Task: estimate the r2SCAN meta-GGA result for interstitial helium ($\mathrm{He_{i}}$) diffusion in Pt in Fm$\bar{3}$m, No. 225 (at the highest saddle for diffusion in three dimensions, He next to 4 Pt) (remark: run without spin, though r2SCAN would give the crystal moments).
Answer: Bader charge on He -0.07 e and He Bader volume 3.3 Å3

Task: estimate the r²SCAN+rVV10 result for one He atom in B-doped silica glass with B/Si = 4/15 (simulated as Si$_{30}$B$_{8}$O$_{72}$) (at one cell's lowest site, centred 3.09 Å from the nearest atom of the undisturbed glass, closest contact He to O 3.10 Å, at rest) (remark: the glass is a bond-switching model).
Answer: Bader charge on He -0.01 e, maximum atomic displacement of the glass 0.01 Å and strain energy E$_{strain}$ of the host glass 0.00 eV